At the PET-OMat-S (machine-learned potential) level, Al$_{2}$Ga$_{6}$P$_{4}$SbAs$_{3}$ [No. 8] shows a B$_{0}$ of 65 GPa.
At the PET-OMAD-S (machine-learned potential) level, CdMg$_{7}$Si$_{4}$ [No. 215] shows a B$_{0}$ of 53 GPa.
At the PET-OMat-S (machine-learned potential) level, Al$_{3}$Au$_{3}$La [No. 59] shows a B$_{0}$ of 94 GPa.
According to DFT (PBEsol), PtCoGe$_{4}$ [No. 166] has a B$_{0}$ of 137 GPa.
At the SevenNet-0 (machine-learned potential) level, MgBeSn2P4 [I-4] shows a B$_{0}$ of 62 GPa.
According to MACE-MPA-0+D3(BJ) (machine-learned potential), Rh$_{4}$Sc$_{3}$YTe$_{4}$ [No. 215] has a B$_{0}$ of 134 GPa.
According to DFT (PBEsol), YLi$_{2}$RbCl$_{6}$ [No. 148] has a B$_{0}$ of 16 GPa.
According to EAM (force field), Al$_{3}$CuTi$_{2}$ [No. 194] (remark: doubtful: it relaxed to a cell whose proportions differ from the given one's by over 8%) has a B$_{0}$ of 71 GPa.
According to PET-OMat-S+D3(BJ) (machine-learned potential), Re2SSe2Te [P-1] has a B$_{0}$ of 60 GPa.
According to PET-OMAD-S (machine-learned potential), NbZr$_{4}$C$_{5}$ [No. 166] has a B$_{0}$ of 230 GPa.
At the MACE-MPA-0 (machine-learned potential) level, InTiO2 [C2/m] shows a B$_{0}$ of 105 GPa.
At the MACE-MPA-0 (machine-learned potential) level, CdBa$_{2}$Sb$_{2}$ [No. 36] shows a B$_{0}$ of 27 GPa.
At the SevenNet-0 (machine-learned potential) level, NiCo$_{2}$VSi$_{5}$ [No. 44] shows a B$_{0}$ of 173 GPa.
At the SevenNet-l3i5 (machine-learned potential) level, AgBaF$_{5}$ [No. 2] shows a B$_{0}$ of 14 GPa.
At the EAM (force field) level, NiPt$_{2}$Co$_{6}$ [No. 12] shows a B$_{0}$ of 188 GPa.
According to PET-OMat-S (machine-learned potential), Ni$_{6}$Co$_{2}$FeMn [No. 11] has a B$_{0}$ of 180 GPa.
According to DFT (PBEsol), Ni$_{2}$PdCo [No. 156] has a B$_{0}$ of 219 GPa.
At the DFT (PBEsol) level, Zn$_{4}$CdS$_{3}$Se$_{2}$ [No. 119] shows a B$_{0}$ of 70 GPa.
At the PET-MAD-S 1.6 (machine-learned potential) level, AlLa$_{6}$Te$_{2}$ [No. 189] shows a B$_{0}$ of 42 GPa.
At the SevenNet-0 (machine-learned potential) level, YLa$_{2}$O$_{3}$ [No. 164] shows a B$_{0}$ of 120 GPa.
At the DFT (PBEsol) level, Ti8TaWCo6 [I4/mmm] shows a B$_{0}$ of 190 GPa.
At the DFT (PBEsol) level, Al5AsSe4 [Immm] shows a B$_{0}$ of 76 GPa.
At the DFT (PBEsol) level, Al$_{7}$Ag [No. 166] shows a B$_{0}$ of 89 GPa.
At the DFT (PBEsol) level, Zn$_{2}$Ag$_{2}$Sr [No. 129] shows a B$_{0}$ of 60 GPa.